Simulation summary

Calculations on Si–O bond cleavage in SiF3-OSi(OH)3 (a cluster model of SiO2) by H3PO4 in aqueous solution (no explicit water beyond the model, etchant concentration 1 mol·L⁻¹, associative mechanism) with ωB97M-V/C-PCM//B3LYP-D4 (remark: this method missed its lab check) yield a Gibbs free energy barrier at 25 °C (largest rise from the reactants or any preceding minimum) of 59.6 kJ/mol and a log₁₀(k_TST/s⁻¹) per bond (25 °C, [etchant] = 1 M) of 2.4.
Calculations on the reaction in which HF cleaves the B–O bond of the borosilicate glass model fragment B(OH)2-OSi(OH)3 in an aqueous medium (no explicit water beyond the model, etchant concentration 1 mol·L⁻¹, associative mechanism) with ωB97M-V/C-PCM//B3LYP-D4 (remark: this method missed its lab check) yield a Gibbs free energy barrier at 25 °C (largest rise from the reactants or any preceding minimum) of 105.3 kJ/mol and a log₁₀(k_TST/s⁻¹) per bond (25 °C, [etchant] = 1 M) of -5.7.
Calculations on the aqueous cleavage of the Ge-Ge bond of GeH-Ge at a corner of a ten-atom cage cut from germanium and capped with H, as on a (111) face (a cluster model of germanium) by HF (plus 3 explicit H2O, etchant conc. 1 M, proceeding directly with no adduct on a path other than the lowest found) with ωB97M-V/C-PCM//B3LYP-D4 (remark: this method missed its lab check; rough, as a constrained structure stands in for a saddle; ωB97M-V's barriers for Ge and SiGe are far above those from measured etch rates) yield a Gibbs free energy barrier at 25 °C (largest rise from the reactants or any preceding minimum) of 216.2 kJ/mol.
Calculations on Al–O bond cleavage in Al(OH)2(H2O)-OAl(OH)2(H2O) (a cluster model of Al2O3) by HBr in aqueous solution (3 additional explicit water molecules, 1 M preassociated etchant, direct pathway without adduct formation) with ωB97M-V/C-PCM//B3LYP-D4 (remark: this method missed its lab check; the metal has fewer neighbors than in many solids, so may react far more easily than its film; the metal may hold too few waters; ωB97M-V's barriers on metals are below measured ones; forms with a further bridge, which can be much lower, were left out) yield a Gibbs free energy barrier at 25 °C (largest rise from the reactants or any preceding minimum) of 75.8 kJ/mol and a per-bond log10 TST rate (rate in s⁻¹) for 1 M preassociated etchant at T = 25 °C of -0.5.
With PBE0-D3(BJ)/SMD//B3LYP-D4, we obtain for Ge–O bond cleavage in Ge(OH)3-OSiH3 (a cluster model of SiGe oxide) by H3PO4 in aqueous solution (2 additional explicit waters, etchant concentration 1 mol/L, associative mechanism, alternative to the lowest-energy path located) (remark: this method missed its lab check) a Gibbs free energy barrier at 25 °C (largest rise from the reactants or any preceding minimum) of 43.3 kJ/mol.
With ωB97M-V/SMD//B3LYP-D4, we obtain for the aqueous cleavage of the Si-O bond of Si(OH)3-OAl(OH)3⁻ (a cluster model of a silicate of Al) by water (helped by H3PO4) (3 additional explicit waters, etchant concentration 1 mol/L, associative mechanism, alternative to the lowest-energy path located) (remark: this method missed its lab check; the metal has fewer neighbors than in many solids, so may react far more easily than its film; the metal may hold too few waters; forms with a further bridge, which can be much lower, were left out) a Gibbs free energy barrier at 25 °C (largest rise from the reactants or any preceding minimum) of 76.1 kJ/mol.
Calculations on the aqueous cleavage of the Si-N bond of SiF3-N(SiH3)2 (a cluster model of silicon nitride) by OH⁻ (6 further explicit waters, etchant at 1 mol/L, an alternative to the lowest path found, associative path) with ωB97M-V/SMD//B3LYP-D4 (remark: this method missed its lab check; rough, as a constrained structure stands in for a saddle; ωB97M-V's Si-N barriers are far below those from measured etch rates) yield a Gibbs free energy barrier at 25 °C (largest rise from the reactants or any preceding minimum) of 81.3 kJ/mol.
With ωB97M-V/C-PCM//B3LYP-D4, we obtain for Si(OSiH3)2(SiH3)-H + HF2⁻ + NH4⁺ (aq), Si-H bond cleavage (Si native oxide cluster model) (associative route in 1 M pre-associated etchant with 3 extra explicit solvent waters) (remark: this method missed its lab check) a Gibbs free energy barrier at 25 °C (largest rise from the reactants or any preceding minimum) of 69.0 kJ/mol and a per-bond log10 TST rate (rate in s⁻¹) for 1 M preassociated etchant at T = 25 °C of 0.7.
With ωB97M-V/SMD//B3LYP-D4, we obtain for water attack on Si(SiH3)3-H (a cluster analogue of silicon) with Si–H bond rupture in aqueous media (+2 explicit H2O, pure H2O, direct, no adduct) (remark: this method missed its lab check) a Gibbs free energy barrier at 25 °C (largest rise from the reactants or any preceding minimum) of 157.8 kJ/mol and a log10 of the Eyring rate constant per bond (s⁻¹) in pure water at 25 °C of -14.9.
With LC-ωPBE-D3(BJ)/SMD//B3LYP-D4, we obtain for the wet-etch step in which HF and H3O⁺ in water jointly break the Si-O bond of the SiGe cluster model Si(GeH3)3-OH (associative route in 1 M pre-associated etchant with 3 extra explicit solvent waters) (remark: this method missed its lab check; rough, as its top isn't a saddle) a Gibbs free energy barrier at 25 °C (largest rise from the reactants or any preceding minimum) of 45.1 kJ/mol and a per-bond log10 TST rate (rate in s⁻¹) for 1 M preassociated etchant at T = 25 °C of 4.9.
Calculations on the aqueous oxidation of the Ge-Si bond of Ge(SiH3)(OH)F-SiH3 (a cluster model of SiGe) by H2O2 (3 further explicit waters, etchant at 1 mol/L, multistep oxidation) with PBE0-D3(BJ)/SMD//B3LYP-D4 (remark: this method missed its lab check; rough, as its top isn't a saddle; ωB97M-V's barriers for Ge and SiGe are far above those from measured etch rates) yield a Gibbs free energy barrier at 25 °C (largest rise from the reactants or any preceding minimum) of 67.8 kJ/mol and a log₁₀(k_TST/s⁻¹) per bond (25 °C, [etchant] = 1 M) of 0.9.
With r2SCAN-D4/SMD//B3LYP-D4, we obtain for Zr–O bond cleavage in Zr(OH)F2-OZr(OH)3 (a cluster model of ZrO2) by H2O2 in aqueous solution with the reagent's O–O bond left intact (1 M etchant, 3 extra explicit solvent waters, competing path to the lowest found, bond from metal to incoming group forms first) (remark: this method missed its lab check; the metal has fewer neighbors than in many solids, so may react far more easily than its film; the metal may hold too few waters; ωB97M-V's barriers on metals are below measured ones; forms with a further bridge, which can be much lower, were left out) a Gibbs free energy barrier at 25 °C (largest rise from the reactants or any preceding minimum) of 59.7 kJ/mol.
With ωB97M-V/SMD//B3LYP-D4, we obtain for the wet-etch step in which HF and H3O⁺ in water jointly break the Ge-Si bond of the SiGe cluster model Ge(SiH3)2(OH)-SiH3 (3 further explicit waters, etchant at 1 mol/L, its parts already together, an alternative to the lowest path found, dissociative path) (remark: this method missed its lab check; rough, as a constrained structure stands in for a saddle; ωB97M-V's barriers for Ge and SiGe are far above those from measured etch rates) a Gibbs free energy barrier at 25 °C (largest rise from the reactants or any preceding minimum) of 177.3 kJ/mol.
Calculations on Si-O bond breaking in Si(C2H5)(CH3)2-OSiH3 by acid hydrolysis with aqueous H3O⁺, as a cluster model of a silylated oxide or low-k film (adduct-free direct pathway, 1 M etchant, 3 added explicit waters) with ωB97M-V/C-PCM//B3LYP-D4 (remark: this method missed its lab check; probably too high, as the hydronium must stay beside the bond) yield a Gibbs free energy barrier at 25 °C (largest rise from the reactants or any preceding minimum) of 103.7 kJ/mol and a log₁₀(k_TST/s⁻¹) per bond (25 °C, [etchant] = 1 M) of -5.4.
Calculations on the aqueous cleavage of the Si-Si bond of SiH2(OH)-SiH3 (a cluster model of silicon) by water (helped by H3PO4) (3 further explicit waters, etchant at 1 mol/L, direct path with no adduct) with r2SCAN-D4/SMD//B3LYP-D4 (remark: this method missed its lab check) yield a Gibbs free energy barrier at 25 °C (largest rise from the reactants or any preceding minimum) of 110.7 kJ/mol and a log₁₀(k_TST/s⁻¹) per bond (25 °C, [etchant] = 1 M) of -6.6.
Calculations on the aqueous cleavage of the Si-O bond of Si(OH)3-OH by water (helped by NH4⁺) (3 further explicit waters, etchant at 1 mol/L, an alternative to the lowest path found, associative path) with PBE0-D3(BJ)/SMD//B3LYP-D4 (remark: this method missed its lab check) yield a Gibbs free energy barrier at 25 °C (largest rise from the reactants or any preceding minimum) of 85.7 kJ/mol.
With ωB97M-V/C-PCM//B3LYP-D4, we obtain for B–O bond breaking by OH⁻(aq) in the B(OH)2-OSi(OH)3 cluster model of borosilicate glass (6 additional explicit water molecules, 1 M etchant, associative mechanism) (remark: this method missed its lab check) a Gibbs free energy barrier at 25 °C (largest rise from the reactants or any preceding minimum) of 43.2 kJ/mol and a log₁₀(k_TST/s⁻¹) per bond (25 °C, [etchant] = 1 M) of 5.2.
With r2SCAN-D4/SMD//B3LYP-D4, we obtain for the aqueous cleavage of the Si-O bond of Si(OH)3-OAs(OH)2 (a cluster model of arsenic-doped oxide) by HF2⁻ with NH4⁺ (associative route in 1 M pre-associated etchant with 3 extra explicit solvent waters) (remark: this method missed its lab check) a Gibbs free energy barrier at 25 °C (largest rise from the reactants or any preceding minimum) of 30.8 kJ/mol and a per-bond log10 TST rate (rate in s⁻¹) for 1 M preassociated etchant at T = 25 °C of 7.4.
Calculations on the aqueous oxidation of the Si-C bond of SiF3-CH2SiH3 (a cluster model of SiC or SiCO) by H2SO5 (3 further explicit waters, etchant at 1 mol/L, its parts already together, multistep oxidation) with PBE0-D3(BJ)/SMD//B3LYP-D4 (remark: this method missed its lab check; B3LYP-D4 and ωB97M-V disagree, so the saddle may be misplaced) yield a Gibbs free energy barrier at 25 °C (largest rise from the reactants or any preceding minimum) of 125.6 kJ/mol and a per-bond log10 TST rate (rate in s⁻¹) for 1 M preassociated etchant at T = 25 °C of -9.2.
Calculations on the aqueous cleavage of the Si-O bond of Si(OH)F2-OH by F⁻ with NH4⁺ (associative route in 1 M pre-associated etchant with 3 extra explicit solvent waters) with ωB97M-V/C-PCM//B3LYP-D4 (remark: this method missed its lab check) yield a Gibbs free energy barrier at 25 °C (largest rise from the reactants or any preceding minimum) of 54.3 kJ/mol and a per-bond log10 TST rate (rate in s⁻¹) for 1 M preassociated etchant at T = 25 °C of 3.3.
With ωB97M-V/C-PCM//B3LYP-D4, we obtain for the aqueous-phase silicon–carbon bond oxidation of Si(OSiH3)(OH)2-CH3 (a model cluster for a low-dielectric-constant organosilicate) with H2SO5 as the oxidant (3 extra explicit H2O, preassociated etchant at 1 mol/L, multistep oxidation) (remark: this method missed its lab check; probably too high, as this functional overestimates saddles with a long O-O bond) a Gibbs free energy barrier at 25 °C (largest rise from the reactants or any preceding minimum) of 158.9 kJ/mol and a per-bond log10 TST rate (rate in s⁻¹) for 1 M preassociated etchant at T = 25 °C of -15.0.
Calculations on the aqueous cleavage of the Ta-O bond of TaO(OH)2-OTaO(OH)2 (a cluster model of Ta2O5) by H2O2 (keeping its O-O bond) (3 further explicit waters, etchant at 1 mol/L, a path on which the metal first binds the new group) with r2SCAN-D4/SMD//B3LYP-D4 (remark: this method missed its lab check; the metal has fewer neighbors than in many solids, so may react far more easily than its film; the metal may hold too few waters; ωB97M-V's barriers on metals are below measured ones; forms with a further bridge, which can be much lower, were left out) yield a Δ‡G at 25 °C (greatest increase from the reactants or any preceding local minimum, counting those off the path) of 70.1 kJ/mol and a log₁₀(k_TST/s⁻¹) per bond (25 °C, [etchant] = 1 M) of 0.5.
With DLPNO-CCSD(T)/CBS//B3LYP-D4 plus ωB97M-V/SMD solvation, we obtain for the aqueous cleavage of the Si-O bond of Si(SiH3)3-OH (a cluster model of silicon) by acid hydrolysis with H3O⁺ (3 additional explicit water molecules, 1 M etchant, associative mechanism) (remark: this method missed its lab check; rough, as its top isn't a saddle; probably too high, as the hydronium must stay beside the bond) a Gibbs free energy barrier at 25 °C (largest rise from the reactants or any preceding minimum) of 81.5 kJ/mol and a log₁₀(k_TST/s⁻¹) per bond (25 °C, [etchant] = 1 M) of -1.5.
With ωB97M-V/C-PCM//B3LYP-D4, we obtain for the H3PO4-facilitated splitting of the Si–N linkage of SiF3-NHSiF3 (a molecular model of silicon nitride) by water in aqueous media (3 additional explicit waters, etchant concentration 1 mol/L, associative mechanism, alternative to the lowest-energy path located) (remark: this method missed its lab check; rough, as a constrained structure stands in for a saddle; ωB97M-V's Si-N barriers are far below those from measured etch rates) a Gibbs free energy barrier at 25 °C (largest rise from the reactants or any preceding minimum) of 43.4 kJ/mol.
With PBE0-D3(BJ)/SMD//B3LYP-D4, we obtain for the aqueous cleavage of the Ge-Ge bond of Ge(OH)2-Ge on an edge of a ten-atom cage cut from germanium and capped with H, as on a (100) face (a cluster model of germanium) by OH⁻ (3 additional explicit water molecules, 1 M etchant, associative mechanism) (remark: this method missed its lab check; ωB97M-V's barriers for Ge and SiGe are far above those from measured etch rates) a Gibbs free energy barrier at 25 °C (largest rise from the reactants or any preceding minimum) of 74.1 kJ/mol and a log₁₀(k_TST/s⁻¹) per bond (25 °C, [etchant] = 1 M) of -0.2.
With LC-ωPBE-D3(BJ)/SMD//B3LYP-D4, we obtain for the AcOH-assisted H₂O cleavage of the Si-N bond of SiF3-N(SiH3)2 in water (Si₃N₄ cluster model) (3 additional explicit water molecules, 1 M etchant, associative mechanism) (remark: this method missed its lab check; ωB97M-V's Si-N barriers are far below those from measured etch rates) a Gibbs free energy barrier at 25 °C (largest rise from the reactants or any preceding minimum) of 39.0 kJ/mol and a log₁₀(k_TST/s⁻¹) per bond (25 °C, [etchant] = 1 M) of 6.0.
Calculations on In–N bond cleavage in In(OH)2(H2O)-NHIn(OH)2(H2O) (a cluster model of InN) by H3PO4 in aqueous solution (1 M etchant, 3 extra explicit solvent waters, competing path to the lowest found, bond from metal to incoming group forms first) with PBE0-D3(BJ)/SMD//B3LYP-D4 (remark: this method missed its lab check; the metal has fewer neighbors than in many solids, so may react far more easily than its film; the metal may hold too few waters; ωB97M-V's barriers on metals are below measured ones; forms with a further bridge, which can be much lower, were left out) yield a Gibbs free energy barrier at 25 °C (largest rise from the reactants or any preceding minimum) of 72.6 kJ/mol.
Calculations on the aqueous cleavage of the Si-O bond of SiF2-O in the ring SiF2O(SiH2O) (a cluster model of strained SiO2) by F⁻ (3 additional explicit water molecules, 1 M etchant, associative mechanism) with PBE0-D3(BJ)/SMD//B3LYP-D4 (remark: this method missed its lab check; rough, as its top isn't a saddle) yield a Gibbs free energy barrier at 25 °C (largest rise from the reactants or any preceding minimum) of 35.8 kJ/mol and a log₁₀(k_TST/s⁻¹) per bond (25 °C, [etchant] = 1 M) of 6.5.
With r2SCAN-D4/SMD//B3LYP-D4, we obtain for Al–P bond cleavage in AlCl2(H2O)-PH2 (a cluster model of AlP) by HBr in aqueous solution (with 3 extra waters treated explicitly, 1 mol L⁻¹ preassembled etchant, metal first coordinates the incoming group) (remark: this method missed its lab check; the metal has fewer neighbors than in many solids, so may react far more easily than its film; the metal may hold too few waters; ωB97M-V's barriers on metals are below measured ones) a Gibbs free energy barrier at 25 °C (largest rise from the reactants or any preceding minimum) of 46.7 kJ/mol and a per-bond log10 TST rate (rate in s⁻¹) for 1 M preassociated etchant at T = 25 °C of 4.6.
With LC-ωPBE-D3(BJ)/SMD//B3LYP-D4, we obtain for solution-phase oxidation of the Si-Si linkage of SiF3-Si(GeH3)3 (a molecular cluster representing SiGe) by HO2⁻ in water (3 further explicit waters, etchant at 1 mol/L, a second alternative to the lowest path found, multistep oxidation) (remark: this method missed its lab check; rough, as a constrained structure stands in for a saddle) a Gibbs free energy barrier at 25 °C (largest rise from the reactants or any preceding minimum) of 106.8 kJ/mol.
Calculations on Si–O scission (cluster: Si(CH3)(OH)2-OSiH3, model for: low-k OSG, etchant: aq. HF2⁻) (4 additional explicit water molecules, 1 M etchant, associative mechanism) with PBE0-D3(BJ)/SMD//B3LYP-D4 (remark: this method missed its lab check) yield a Gibbs free energy barrier at 25 °C (largest rise from the reactants or any preceding minimum) of 56.7 kJ/mol and a log₁₀(k_TST/s⁻¹) per bond (25 °C, [etchant] = 1 M) of 2.9.
Calculations on H3PO4-assisted hydrolysis of the Ge–Ge bond in the germanium cluster model GeH(OH)2-GeH3 in aqueous solution (adduct-free direct pathway, 1 M etchant, 3 added explicit waters) with ωB97M-V/C-PCM//B3LYP-D4 (remark: this method missed its lab check; ωB97M-V's barriers for Ge and SiGe are far above those from measured etch rates) yield a Gibbs free energy barrier at 25 °C (largest rise from the reactants or any preceding minimum) of 154.0 kJ/mol and a log₁₀(k_TST/s⁻¹) per bond (25 °C, [etchant] = 1 M) of -14.2.